Relaxed structures from a DFT study of interstitial Au in SiC (P63mc); 4H polytype

They can include metastable forms, forms that only their symmetry keeps from distorting, and reference structures, such as a clean host or a free molecule. Many lattices were held, and may come from another functional.

A supercell with the defect (1 Au, 36 C and 36 Si atoms, charge +1), relaxed in r2SCAN:
73
Lattice="9.228 0 0 4.614 7.9917 0 0 0 10.0714" pbc="T T T"
Si 4.656 2.672 0.006
Si 7.652 2.665 0.023
Si 3.104 5.358 0.006
Si 9.205 5.363 0.013
Si 4.596 7.956 0.023
Si 7.71 7.953 0.014
Si 10.764 7.99 0.008
C 6.154 0 1.902
C 4.675 2.674 1.861
C 7.671 2.669 1.884
C 6.16 5.332 1.876
C 3.116 5.375 1.861
C 9.201 5.367 1.871
C 7.712 7.947 1.871
C 4.609 7.972 1.885
C 1.576 2.685 2.059
Si 3.212 1.706 2.388
Si 9.176 1.746 2.423
Si 10.775 4.592 2.387
Si 6.164 1.768 2.54
Si 4.628 4.447 2.506
Si 7.689 4.443 2.514
Si 6.155 7.1 2.514
Si 9.238 7.109 2.547
Si 12.303 7.116 2.54
Si 1.72 2.769 3.928
C 3.194 1.733 4.268
C 9.064 1.681 4.28
C 10.788 4.563 4.268
C 6.124 1.765 4.425
C 4.617 4.441 4.399
C 7.689 4.432 4.406
C 6.145 7.106 4.406
C 9.214 7.095 4.434
C 12.281 7.083 4.426
Si 3.065 0.006 5.025
Si 4.612 2.669 5.024
Si 7.626 2.661 5.023
Si 3.081 5.322 5.024
Si 6.153 5.328 5.03
Si 9.229 5.314 5.025
Si 13.808 7.937 5.023
Si 10.752 7.983 5.055
Au 10.188 2.326 5.895
C 3.073 0.002 6.922
C 4.594 2.659 6.913
C 7.658 2.658 6.947
C 6.146 5.323 6.913
C 9.229 5.322 6.922
C 12.291 5.311 6.913
C 10.755 7.984 6.935
C 13.822 7.966 6.948
Si 6.131 3.548 7.548
Si 4.601 6.198 7.548
Si 7.687 6.213 7.534
Si 4.61 0.886 7.561
Si 7.668 0.875 7.578
Si 10.763 6.211 7.561
Si 1.56 0.764 7.707
C 1.596 2.696 7.703
Si 3.164 3.601 7.654
Si 9.133 3.63 7.706
C 6.155 3.558 9.43
C 4.621 6.213 9.43
C 7.686 6.213 9.42
C 4.61 0.891 9.455
C 7.691 0.888 9.468
C 3.168 3.604 9.539
C 10.767 6.209 9.455
C 1.538 0.791 9.567
C 9.146 3.599 9.566
Si 1.546 2.667 9.656
Si 6.154 5.328 10.056

A supercell with the defect (1 Au, 128 C and 128 Si atoms, charge +1), relaxed in r2SCAN:
257
Lattice="12.304 0 0 6.152 10.6556 0 0 0 20.1428" pbc="T T T"
C 4.676 2.684 1.815
C 10.742 2.679 1.833
C 3.125 5.372 1.815
C 12.267 5.367 1.824
C 6.153 10.627 1.833
C 9.243 10.604 1.823
C 6.156 0.002 1.884
C 9.23 0.001 1.884
C 7.7 2.672 1.873
C 6.164 5.335 1.872
C 9.229 5.332 1.876
C 4.626 7.996 1.873
C 7.694 7.99 1.876
C 10.765 7.991 1.878
C 13.845 7.995 1.884
C 1.57 2.682 1.969
Si 3.263 1.676 2.373
Si 12.205 1.718 2.408
Si 13.849 4.654 2.373
Si 6.184 1.779 2.511
Si 9.216 1.776 2.51
Si 7.697 4.445 2.514
Si 10.76 4.445 2.497
Si 4.635 4.452 2.49
Si 6.159 7.107 2.514
Si 9.229 7.104 2.516
Si 12.297 7.126 2.515
Si 15.398 7.131 2.511
Si 7.691 9.76 2.497
Si 10.782 9.751 2.515
Si 13.844 9.769 2.522
Si 16.912 9.757 2.51
Si 1.762 2.795 3.89
C 12.072 1.642 4.22
C 3.224 1.736 4.224
C 13.88 4.59 4.225
C 6.156 1.78 4.408
C 9.175 1.769 4.406
C 4.623 4.446 4.389
C 7.694 4.441 4.408
C 10.768 4.431 4.395
C 6.154 7.107 4.408
C 9.227 7.104 4.41
C 12.297 7.096 4.412
C 15.385 7.106 4.407
C 16.885 9.726 4.406
C 7.682 9.774 4.395
C 10.755 9.766 4.411
C 13.828 9.761 4.414
Si 3.063 0.008 5.028
Si 6.143 0.001 5.042
Si 4.636 2.676 5.024
Si 7.671 2.666 5.044
Si 10.683 2.659 5.018
Si 3.098 5.341 5.024
Si 6.16 5.333 5.036
Si 9.227 5.329 5.04
Si 12.304 5.313 5.028
Si 4.606 7.974 5.044
Si 7.691 7.991 5.04
Si 10.761 7.989 5.043
Si 13.838 7.984 5.042
Si 15.362 10.645 5.043
Si 18.41 10.586 5.018
Au 13.224 2.304 5.785
C 3.067 0.011 6.933
C 6.141 -0.001 6.928
C 4.596 2.664 6.919
C 7.676 2.661 6.927
C 3.067 5.313 6.919
C 6.147 5.325 6.923
C 9.227 5.323 6.927
C 12.309 5.315 6.933
C 7.685 7.993 6.927
C 10.762 7.989 6.926
C 13.836 7.983 6.928
C 16.909 7.981 6.927
C 15.369 10.649 6.929
C 10.744 2.66 6.954
C 18.441 10.638 6.955
Si 4.606 0.89 7.572
Si 7.679 0.883 7.563
Si 10.746 0.876 7.588
C 1.575 2.686 7.565
Si 6.143 3.547 7.56
Si 9.206 3.547 7.575
Si 4.605 6.21 7.56
Si 7.687 6.213 7.559
Si 10.764 6.216 7.561
Si 13.84 6.208 7.572
Si 6.137 8.863 7.575
Si 9.227 8.878 7.561
Si 12.299 8.877 7.561
Si 15.371 8.872 7.563
Si 1.559 0.826 7.737
Si 3.123 3.579 7.672
Si 12.261 3.6 7.736
C 4.603 0.889 9.468
C 7.684 0.884 9.455
C 10.762 0.885 9.48
C 6.149 3.546 9.454
C 9.213 3.549 9.465
C 4.608 6.215 9.454
C 7.685 6.212 9.451
C 10.761 6.217 9.456
C 13.837 6.205 9.468
C 6.142 8.867 9.465
C 9.227 8.874 9.456
C 12.3 8.877 9.454
C 15.374 8.875 9.455
C 1.533 0.818 9.588
C 3.124 3.579 9.552
C 12.242 3.581 9.587
Si 1.537 2.663 10.086
Si 4.628 2.664 10.119
Si 7.682 2.66 10.083
Si 10.734 2.661 10.13
Si 3.083 5.339 10.119
Si 6.148 5.325 10.076
Si 9.223 5.327 10.081
Si 12.289 5.348 10.131
Si 7.687 7.987 10.081
Si 10.764 7.99 10.08
Si 13.838 7.988 10.083
Si 16.911 7.986 10.083
Si 9.238 10.632 10.131
Si 18.438 10.629 10.131
Si 12.299 10.653 10.082
Si 15.373 10.651 10.087
C 1.538 2.664 11.985
C 4.623 2.657 11.994
C 7.687 2.66 11.97
C 10.752 2.656 12.002
C 6.15 5.327 11.963
C 9.228 5.328 11.966
C 12.302 5.342 12.001
C 15.379 5.339 11.994
C 7.69 7.991 11.966
C 10.767 7.992 11.969
C 13.84 7.993 11.97
C 16.913 7.991 11.97
C 9.24 10.647 12.001
C 18.442 10.647 12.002
C 12.304 10.653 11.97
C 15.375 10.652 11.973
Si 3.077 1.776 12.609
Si 6.156 1.771 12.608
Si 9.221 1.771 12.611
Si 12.303 1.776 12.609
Si 4.615 4.441 12.603
Si 7.69 4.439 12.591
Si 10.764 4.441 12.607
Si 13.843 4.441 12.609
Si 6.151 7.104 12.591
Si 9.23 7.105 12.593
Si 12.305 7.112 12.61
Si 15.378 7.11 12.608
Si 7.69 9.765 12.607
Si 10.774 9.765 12.61
Si 13.841 9.767 12.598
Si 16.91 9.764 12.611
C 3.08 1.778 14.499
C 6.158 1.775 14.496
C 9.229 1.775 14.498
C 12.307 1.778 14.499
C 4.619 4.443 14.492
C 7.694 4.441 14.483
C 10.768 4.443 14.495
C 13.845 4.443 14.499
C 6.154 7.107 14.483
C 9.233 7.107 14.485
C 12.308 7.111 14.498
C 15.381 7.11 14.496
C 7.693 9.769 14.495
C 10.774 9.769 14.498
C 13.845 9.77 14.49
C 16.917 9.769 14.498
Si 0.002 0.001 15.11
Si 3.079 0.001 15.109
Si 6.158 0 15.112
Si 9.227 0 15.113
Si 1.541 2.666 15.11
Si 4.618 2.666 15.107
Si 7.693 2.664 15.107
Si 10.768 2.665 15.11
Si 3.08 5.331 15.107
Si 6.157 5.331 15.099
Si 9.228 5.331 15.102
Si 12.306 5.331 15.109
Si 4.615 7.994 15.107
Si 7.692 7.991 15.102
Si 10.77 7.994 15.108
Si 13.845 7.997 15.112
C 0.005 0.002 16.999
C 3.079 0.001 16.999
C 6.158 0.001 16.997
C 9.229 0.001 16.998
C 1.543 2.667 16.998
C 4.62 2.667 16.996
C 7.695 2.665 16.99
C 10.77 2.667 16.999
C 3.082 5.331 16.996
C 6.16 5.332 16.983
C 9.229 5.331 16.986
C 12.306 5.33 16.999
C 4.617 7.996 16.99
C 7.693 7.991 16.986
C 10.77 7.994 16.991
C 13.846 7.997 16.997
Si 1.541 0.892 17.616
Si 4.621 0.887 17.612
Si 7.693 0.89 17.621
Si 10.765 0.887 17.616
Si 3.08 3.554 17.611
Si 6.163 3.559 17.605
Si 9.227 3.557 17.61
Si 12.31 3.552 17.616
Si 4.626 6.221 17.605
Si 7.693 6.217 17.613
Si 10.762 6.22 17.608
Si 13.845 6.222 17.612
Si 6.157 8.876 17.61
Si 9.23 8.874 17.608
Si 12.306 8.881 17.621
Si 15.383 8.881 17.621
C 1.543 0.894 19.525
C 4.621 0.887 19.504
C 7.693 0.89 19.517
C 10.766 0.887 19.507
C 3.085 3.556 19.517
C 6.169 3.563 19.491
C 9.225 3.56 19.498
C 12.312 3.553 19.525
C 4.633 6.224 19.491
C 7.695 6.218 19.507
C 10.757 6.222 19.496
C 13.845 6.222 19.504
C 6.158 8.872 19.498
C 9.229 8.867 19.496
C 12.305 8.88 19.517
C 15.384 8.88 19.517
Si 6.158 0 20.135
Si 9.229 0.001 20.135
Si 1.552 2.672 20.113
Si 4.647 2.673 20.088
Si 7.696 2.669 20.126
Si 10.751 2.669 20.102
Si 6.163 5.334 20.124
Si 9.227 5.332 20.127
Si 12.291 5.348 20.093
Si 3.101 5.352 20.088
Si 4.622 7.994 20.126
Si 7.694 7.988 20.127
Si 10.768 7.992 20.128
Si 13.846 7.997 20.135
Si 6.15 10.64 20.102
Si 9.24 10.634 20.093

A supercell with the defect (1 Au, 36 C and 36 Si atoms, charge +1), relaxed in HSE06 with r2SCAN's correction to the forces for the k-mesh:
73
Lattice="9.2062 0 0 4.6031 7.9728 0 0 0 10.0483" pbc="T T T"
Si 4.644 2.664 0.006
Si 7.628 2.657 0.024
Si 3.095 5.346 0.006
Si 9.179 5.352 0.015
Si 4.581 7.934 0.024
Si 7.691 7.931 0.015
Si 10.736 7.97 0.009
C 6.14 0.001 1.899
C 4.667 2.669 1.858
C 7.651 2.663 1.882
C 6.145 5.319 1.872
C 3.111 5.364 1.858
C 9.178 5.357 1.868
C 7.695 7.926 1.868
C 4.598 7.951 1.882
C 1.573 2.679 2.039
Si 3.21 1.704 2.378
Si 9.156 1.743 2.409
Si 10.752 4.586 2.378
Si 6.152 1.766 2.538
Si 4.62 4.439 2.501
Si 7.673 4.436 2.509
Si 6.143 7.086 2.509
Si 9.22 7.095 2.547
Si 12.277 7.103 2.538
Si 1.704 2.758 3.908
C 3.186 1.737 4.255
C 9.068 1.695 4.267
C 10.767 4.552 4.256
C 6.118 1.768 4.418
C 4.612 4.437 4.389
C 7.677 4.429 4.396
C 6.138 7.095 4.396
C 9.2 7.086 4.428
C 12.259 7.075 4.418
Si 3.059 0.012 5.015
Si 4.602 2.668 5.013
Si 7.617 2.66 5.011
Si 3.075 5.311 5.013
Si 6.142 5.319 5.019
Si 9.211 5.303 5.015
Si 4.577 7.927 5.011
Si 10.73 7.968 5.046
Au 10.173 2.328 5.887
C 3.065 0.004 6.909
C 4.582 2.654 6.898
C 7.645 2.653 6.931
C 6.132 5.311 6.896
C 9.209 5.308 6.909
C 12.262 5.298 6.898
C 10.732 7.967 6.922
C 13.794 7.951 6.932
Si 4.597 0.883 7.545
Si 6.115 3.538 7.529
Si 4.588 6.182 7.529
Si 7.667 6.197 7.516
Si 10.736 6.195 7.545
Si 7.651 0.872 7.561
Si 3.151 3.589 7.642
Si 1.554 0.761 7.701
C 1.586 2.687 7.695
Si 9.109 3.619 7.7
C 4.593 0.884 9.434
C 7.667 0.882 9.447
C 6.135 3.546 9.406
C 4.604 6.195 9.406
C 7.662 6.194 9.397
C 10.736 6.191 9.434
C 3.155 3.591 9.523
C 1.529 0.785 9.555
C 9.118 3.586 9.555
Si 1.54 2.66 9.66
Si 6.136 5.314 10.032

A supercell with the defect (1 Au, 36 C and 36 Si atoms, charge +1), relaxed in PBEsol with r2SCAN's correction to the forces for the k-mesh:
73
Lattice="9.2371 0 0 4.6185 7.9995 0 0 0 10.0796" pbc="T T T"
Si 4.661 2.672 0.004
Si 7.651 2.666 0.022
Si 3.105 5.366 0.003
Si 9.207 5.372 0.012
Si 4.595 7.959 0.023
Si 7.717 7.954 0.012
Si 10.771 7.996 0.009
C 6.161 0.001 1.906
C 4.688 2.679 1.862
C 7.674 2.673 1.887
C 6.166 5.337 1.875
C 3.126 5.386 1.862
C 9.204 5.379 1.871
C 7.722 7.947 1.872
C 4.613 7.975 1.888
C 1.58 2.689 1.996
Si 3.23 1.704 2.377
Si 9.181 1.746 2.41
Si 10.788 4.613 2.377
Si 6.174 1.771 2.55
Si 4.635 4.454 2.509
Si 7.698 4.451 2.517
Si 6.164 7.108 2.517
Si 12.318 7.128 2.55
Si 9.252 7.12 2.559
Si 1.705 2.765 3.903
C 3.196 1.742 4.257
C 9.11 1.708 4.277
C 10.801 4.568 4.257
C 6.141 1.774 4.436
C 7.703 4.445 4.41
C 4.627 4.452 4.402
C 6.159 7.119 4.41
C 9.231 7.11 4.446
C 12.302 7.1 4.436
Si 3.067 0.014 5.032
Si 4.615 2.677 5.029
Si 7.649 2.671 5.031
Si 3.085 5.327 5.029
Si 6.162 5.337 5.034
Si 9.242 5.319 5.032
Si 4.597 7.959 5.031
Si 10.767 7.996 5.066
Au 10.225 2.345 5.903
C 3.073 0.006 6.931
C 4.593 2.662 6.92
C 6.151 5.328 6.915
C 9.24 5.322 6.931
C 12.3 5.312 6.92
C 10.766 7.993 6.945
C 7.672 2.661 6.953
C 13.84 7.979 6.955
Si 6.134 3.549 7.548
Si 4.602 6.201 7.548
Si 7.692 6.217 7.535
Si 4.61 0.885 7.568
Si 7.676 0.875 7.584
Si 10.771 6.214 7.568
Si 1.556 0.773 7.729
C 1.587 2.691 7.724
Si 3.154 3.597 7.672
Si 9.147 3.623 7.728
C 6.155 3.559 9.43
C 4.62 6.214 9.431
C 7.685 6.214 9.421
C 4.608 0.887 9.464
C 7.692 0.884 9.476
C 10.771 6.212 9.464
C 1.533 0.789 9.594
C 3.163 3.602 9.56
C 9.15 3.597 9.593
Si 1.545 2.669 9.789
Si 6.156 5.332 10.06
